According to SevenNet-l3i5 (machine-learned potential), cubic calcium titanate (Pm-3m, No. 221) (started as Cmmm) has an E − E(Cmcm) of 51.94 meV per atom.